Relaxed structures from a DFT study of the reaction N-H* + Ti(C5Me5)(OMe)3 → N-Ti(C5Me5)(OMe)2* + MeOH (first ligand exchange) on β-Si3N4(0001) with 6.0 NH2 and 6.0 NH per nm²

They can include metastable forms, forms that only their symmetry keeps from distorting, and reference structures, such as a clean host or a free molecule. Many lattices were held, and may come from another functional. Learned potentials proposed many of the starting structures, and made any amorphous part.

A slab (12 C, 65 H, 69 N, 2 O, 45 Si and 1 Ti atoms), relaxed in r2SCAN+rVV10 with the first 60 atoms held:
194
Lattice="13.1581 0 0 -6.5791 11.3953 0 0 0 30" pbc="T T F"
H 10.907 0.976 6
H 6.859 1.361 6
H 1.971 1.461 6
H 4.328 4.775 6
H 0.28 5.159 6
H 8.55 5.26 6
H -2.251 8.573 6
H 6.859 8.958 6
H 1.971 9.058 6
H 4.546 1.866 6.36
H -0.657 2.727 6.36
H 9.269 3.005 6.359
H -2.033 5.664 6.36
H 5.922 6.525 6.36
H 2.689 6.803 6.359
H 4.546 9.463 6.36
H -0.657 10.323 6.36
H -3.89 10.602 6.359
N 8.772 0 7.197
Si 10.487 0.212 7.197
Si 7.731 1.379 7.197
Si 1.52 2.207 7.197
N -0.203 2.392 7.197
N 4.609 2.426 7.197
N 8.752 2.779 7.197
N 2.193 3.798 7.197
Si 3.908 4.011 7.197
Si 1.152 5.177 7.197
Si 8.099 6.006 7.197
N -1.97 6.225 7.197
N 6.376 6.191 7.197
N 2.173 6.577 7.197
N -4.386 7.597 7.197
Si -2.672 7.809 7.197
Si 7.731 8.975 7.197
Si 1.52 9.804 7.197
N -0.203 9.989 7.197
N 4.609 10.023 7.197
N -4.406 10.375 7.197
N 4.386 0 8.649
N 10.985 1.02 8.649
N 1.97 1.372 8.649
N 6.783 1.406 8.649
Si 5.059 1.591 8.649
Si -1.152 2.42 8.649
Si 9.251 3.586 8.649
N -2.193 3.799 8.649
N 4.406 4.818 8.649
N 0.203 5.205 8.649
N 8.549 5.171 8.649
Si -1.52 5.389 8.649
Si 5.427 6.218 8.649
Si 2.672 7.384 8.649
N 4.386 7.597 8.649
N -2.173 8.617 8.649
N 1.97 8.969 8.649
N 6.782 9.003 8.649
Si 5.059 9.188 8.649
Si -1.152 10.017 8.649
Si -3.908 11.183 8.649
Si 10.49 0.199 10.099
Si 7.739 1.39 10.102
Si 1.506 2.208 10.099
N -0.217 2.391 10.091
N 4.611 2.41 10.09
N 8.762 2.791 10.09
N 2.192 3.8 10.131
Si 3.913 3.996 10.098
Si 1.16 5.193 10.1
Si 8.085 6.008 10.1
N -1.962 6.213 10.093
N 6.359 6.191 10.094
N 2.18 6.596 10.101
N -4.388 7.599 10.13
Si -2.667 7.797 10.101
Si 7.735 8.988 10.101
Si 1.509 9.801 10.116
N -0.218 9.983 10.098
N 4.612 10.006 10.095
N -4.401 10.389 10.093
N 2.191 11.393 10.126
N 10.99 1 11.548
N 6.793 1.434 11.549
Si 5.077 1.579 11.546
Si 9.253 3.603 11.547
N 1.953 1.374 11.552
Si -1.164 2.402 11.55
N -2.187 3.798 11.639
N 4.41 4.798 11.553
N 0.218 5.227 11.553
N 8.537 5.178 11.55
Si -1.504 5.384 11.551
Si 5.413 6.207 11.553
Si 2.657 7.403 11.571
N -2.172 8.597 11.556
N 1.945 8.976 11.59
N 6.788 9.017 11.555
Si 5.065 9.183 11.56
Si -1.161 10 11.556
Si -3.912 11.196 11.552
N -2.193 11.388 11.644
N 4.379 7.593 11.66
N -0.156 2.412 12.929
N 4.527 2.43 12.92
N 8.76 2.737 12.922
N -2.024 6.244 12.934
N 6.424 6.221 12.93
N -0.165 10.006 12.943
N 4.545 10.053 12.936
N -4.405 10.32 12.936
Si 10.463 0.24 13.016
Si 7.72 1.386 13.025
Si 1.535 2.207 13.011
Si 3.896 4.012 13.004
Si 1.135 5.154 13.018
Si 8.118 6.004 13.014
N 2.172 6.521 12.964
Si -2.682 7.818 13.016
Si 7.723 8.957 13.012
Si 1.532 9.822 13.071
N 8.758 0.02 13.155
N 2.191 3.799 13.189
N 8.77 7.596 13.182
H 4.071 1.799 13.58
H 9.503 2.694 13.621
H -0.506 3.087 13.609
H -2.462 5.609 13.603
H 2.962 6.418 13.605
H 6.084 6.895 13.617
H 4.165 9.432 13.65
H -3.64 10.261 13.609
H -0.572 10.573 13.681
N 10.92 1.132 14.415
N 2.1 1.368 14.421
H 5.936 2.017 14.438
N 4.395 4.889 14.409
N 0.091 5.036 14.388
N 8.668 5.168 14.424
N -2.249 8.707 14.435
N 6.717 8.899 14.421
H 1.773 0.417 14.535
N 6.788 1.476 14.451
H 8.35 4.214 14.548
H 5.392 5.056 14.48
H -0.605 5.753 14.536
H 1.955 8.059 14.506
H 6.066 9.664 14.545
H 11.906 1.307 14.55
H -1.273 8.89 14.632
N 1.979 9.076 14.582
H 6.772 0.702 15.1
H 10.463 0.773 15.248
H 0.501 4.702 15.247
H 1.996 1.898 15.278
H 4.034 4.494 15.269
H 8.586 5.7 15.28
H -2.735 8.402 15.268
H 7.218 8.701 15.278
H 1.622 6.321 15.77
H 3.355 6.613 15.834
H -1.991 11.218 15.812
H 8.405 2.101 16.241
O -0.148 10.394 16.166
H 4.784 8.188 16.254
Ti 1.608 9.889 16.327
O 8.973 0.142 16.398
C 2.454 6.536 16.442
H -0.508 7.224 16.581
C -1.369 10.871 16.648
C 8.785 1.401 16.993
H 2.58 5.664 17.1
H 5.03 9.712 17.105
C 2.217 7.759 17.243
C 4.644 8.694 17.213
H -1.925 10.082 17.173
H 5.358 0.313 17.344
H 9.731 1.781 17.398
C -0.309 7.425 17.64
C 3.211 8.7 17.63
H 8.054 1.353 17.813
C 0.986 8.146 17.828
H -1.152 8 18.028
H 5.273 8.183 17.953
H -0.304 6.459 18.158
C 2.602 9.64 18.502
C 1.225 9.313 18.613
H 4.055 11.218 18.572
C 3.313 10.737 19.214
H -0.781 9.715 19.281
H 0.269 11.129 19.293
C 0.241 10.047 19.464
H 9.205 0.113 19.569
H 3.843 10.342 20.09
H 0.454 9.888 20.527
